Computed values

Compound  Symmetry  Method  Result
hexagonal Ba$_{3}$YB$_{9}$O$_{18}$  P6$_{3}$/m  HSE06  calculated E$_{gap}$ 7.09 eV
tetragonal Pt-Zn-Al compound Pt$_{6}$ZnAl  P4/mmm  r2SCAN  lightness in the CIE L*a*b* color space 83; color coordinate a* -5; b* -2; C*$_{ab}$ 6
tetragonal strontium oxyorthosilicate  I4/mcm  r2SCAN  elastic shear modulus 56.7 GPa; modulus of elasticity in tension 142 GPa; Poisson's ratio 0.25; crystallographic density D$_{x}$ 4.83 g cm⁻³; bulk modulus under hydrostatic loading 94.3 GPa; A^U 0.25
orthorhombic Y$_{3}$SbO$_{7}$  Cmcm  r2SCAN  pressure derivative of the band gap 31.9 meV/GPa; calculated ∂E$_{g}$/∂(ln V) -5.41 eV; calculated rate of change of the minimum vertical gap with the natural logarithm of volume -5.69 eV; bulk modulus under hydrostatic loading 169 GPa
Sc5Ni4Ga  P4/mmm  r2SCAN  elastic shear modulus 48.0 GPa; modulus of elasticity in tension 126 GPa; Poisson's ratio 0.31; crystallographic density D$_{x}$ 5.43 g cm⁻³; bulk modulus under hydrostatic loading 109 GPa; A^U 0.18
tetragonal Pr-Mg compound PrMg$_{12}$  I4/mmm  r2SCAN  σ$_{abs}$/V for a small spherical nanoparticle in water at λ = 400–700 nm 8.8 μm²/μm³; σ$_{abs}$/V for a small spherical nanoparticle in water at λ = 700–1350 nm 2.8 μm²/μm³
monoclinic InPuCl$_{5}$ (indium plutonium chloride)  C2/c  r²SCAN+rVV10  electron effective mass m* 12.00 mₑ
orthorhombic Ir-Ga compound IrGa$_{3}$  Imm2  r2SCAN  interband ε$_{2}$ at 3 eV 17; interband ε$_{2}$ at 5 eV 14
tetragonal W-Mo-Cr compound W$_{3}$Mo$_{4}$Cr  P4/mmm  r2SCAN  σ$_{abs}$/V for a small spherical nanoparticle in water at λ = 400–700 nm 9.5 μm²/μm³; σ$_{abs}$/V for a small spherical nanoparticle in water at λ = 700–1350 nm 4.5 μm²/μm³
monoclinic Ir-In compound IrIn  C2/m  r2SCAN  electron occupation of the 5d subshell per iridium atom 8.1; centre of gravity of the occupied Ir 5d states with respect to the Fermi energy -2.52 eV; electron occupation of the 5s subshell per indium atom 1.1; centre of gravity of the occupied In 5s states with respect to the Fermi energy -6.41 eV; electron occupation of the 5p subshell per indium atom 2.0; centre of gravity of the occupied In 5p states with respect to the Fermi energy -3.96 eV
hexagonal Ba-Cu compound BaCu$_{3}$  P6$_{3}$/mmc  r2SCAN  volume per atom 21.3 Å³ per atom
MgV2Pt9  P4/mmm  r2SCAN  DOS(E$_{F}$) (with SOC) 0.71 per eV per atom; cohesive energy with SOC 5.34 eV/atom
rhombohedral SnClF$_{3}$  R$\bar{3}$  r²SCAN + SOC  valence-band spin splitting 0.00 meV; spin-splitting coefficient α$_{VB}$ 0.00 eV Å; conduction-band spin splitting 0.00 meV; spin-splitting parameter α of the conduction band 0.00 eV Å
trigonal SrRhIrP$_{2}$ (strontium rhodium iridium phosphide)  P3$_{2}$21  r2SCAN  principal EFG component V$_{zz}$ at the P site -2.58 ×10²¹ V/m²; P quadrupolar asymmetry parameter η$_{Q}$ 0.39
rhombohedral SrYSe$_{2}$ (strontium yttrium selenide)  R$\bar{3}$m  r²SCAN+rVV10  intraband plasma frequency 4.25 eV; root mean square (RMS) electron velocity on the Fermi surface 6.97 ×10⁵ m/s; ρ$_{0λ}$ product 19.7 ×10⁻¹⁶ Ω m²; ω$_{p}$,min 3.67 eV; maximum plasma frequency 4.51 eV; electrical resistivity times electron mean free path (ρ·λ) for transport along the best axis 17.7 ×10⁻¹⁶ Ω m²
monoclinic CdFe$_{2}$I$_{8}$ (cadmium iron iodide)  C2/m  r²SCAN+U+rVV10  minimum Fe–I interatomic distance 2.51 Å; minimum Cd–I interatomic distance 2.98 Å